DFT results

| compound | space group | method | formation energy [eV atom⁻¹] |
|---|---|---|---|
| ZrCoRu2C | P4/mmm | r2SCAN meta-GGA | -0.28 |